Calculated properties

| compound | space group | case | theory | remark | result |
|---|---|---|---|---|---|
| gas-phase dissociation SiMe2(NH2)2 → SiMe2(NH2) + NH2 | - | - | CCSD(T)//ωB97X-D3(BJ) | not checked against measurements | bond dissociation energy at 0 K 4.69 eV |
| dissociation of adsorbed CH₃CNHCH₂ into adsorbed CH₃CNHCH and H on Ru(10-15) | - | - | harmonic transition-state theory on r²SCAN+rVV10//rev-vdW-DF2 | the same calculation in rev-vdW-DF2 missed its lab check on barriers | log10 of the forward rate constant in s⁻¹ (200 °C) 10.2; log10 of the forward rate constant in s⁻¹ (300 °C) 10.7; log10 of the forward rate constant in s⁻¹ (400 °C) 11.1; log10 of the backward rate constant in s⁻¹ (300 °C, per site at unit coverages) 6.0 |
| a Ga dangling bond (backed by two As and one O) near the interface of Al2O3 on cation-terminated In0.5Ga0.5As(001) | - | 0.5 Å into the In0.5Ga0.5As from interface 1, the upper cation-terminated (001) face of In0.5Ga0.5As against Al2O3, total charge 0, reaction: Ga• + H2O → Ga-OH + H | r²SCAN+rVV10 | one path at one site in one model; the released atom ends up bonded, not free; the reactants have a lower arrangement; not checked against measurements | energy of the initial state relative to the neutral dangling bond alone and H2O in the gas -0.73 eV |
| bare Si(001)-2×1 | - | band of the Si-Si stretch of SiH3 bonded to Si (mixed with the motion of the slab's own bonds; one mode per cell) at the reacting site after the step SiH4(g) → SiH3* + H* (at the two atoms of one dimer (bare Si and bare Si)), 2.4 nm² per periodic cell | r²SCAN+rVV10 | the product may have lower forms | harmonic wavenumber 462 cm-1 |
| gaseous iPrCp | - | name: isopropylcyclopentadienyl radical | ωB97M-V without VV10//ωB97X-D3(BJ) | - | dipole moment 0.71 D |
| electron attachment to an isolated NiI(NH₂) molecule with dissociation into neutral NiI and the NH₂⁻ anion | - | - | r²SCAN-D4//ωB97X-D3(BJ) | not checked against measurements | thermochemical threshold energy at 0 K 2.69 eV |
| Si₂ON₂ | Cmc2₁, orthorhombic | silicon-site magnesium (MgSi) | HSE06 | - | emission width at 300 K (electron capture at charge -1) 0.80 eV |
| amorphous In-Ga-Zn-O (In:Ga:Zn = 5:1:6) | - | O atom (bonded to 2 In, 1 Ga and 1 Zn at 1.95 to 2.21 Å), quenched, defect-free, sample ID 4 | r²SCAN | such values missed their lab check; a learned potential made the glass | quadrupole coupling C_Q of ¹⁷O 0.87 MHz; field-gradient asymmetry η 0.40 |
| Br-terminated Si(001)-(2×1) | - | neutral P atom on Si's site, in-plane supercell area 2.36 nm² | r²SCAN+rVV10 | - | mean length of the P atom's bonds to the host (in the sixth atomic layer) 2.34 Å; mean length of the P atom's bonds to the host (in the ninth atomic layer) 2.34 Å; mean length of the P atom's bonds to the host (in the top atomic layer, without that site's Br) 2.31 Å |
| gaseous SnH3(SiH3) | - | name: trihydrido(silyl)tin | binary-encounter-Bethe (BEB) theory on Hartree-Fock orbitals with an ωB97M-V threshold | not checked against measurements | total electron-impact ionization cross section at 12 eV 0.385 Å²; total electron-impact ionization cross section at 15 eV 1.96 Å²; total electron-impact ionization cross section at 20 eV 4.58 Å²; total electron-impact ionization cross section at 30 eV 7.88 Å²; total electron-impact ionization cross section at 50 eV 9.67 Å²; total electron-impact ionization cross section at 70 eV 9.57 Å² |
| RuAl | Pm-3m, cubic | aluminum-site lithium (LiAl), chemical-potential range limited by precipitation of the pure elements or by vacancies forming spontaneously, without other compounds as competing phases | RPBE on r²SCAN geometries | not checked against measurements | solution energy (Ru-rich, Li from bulk Li) 1.12 eV; solution energy (Al-rich, Li from bulk Li) 2.39 eV |
| gas-phase dissociation BH2(SiMe3) → BH2 + SiMe3 | - | - | ωB97M-V//ωB97X-D3(BJ) | not checked against measurements | bond dissociation energy at 0 K 3.79 eV |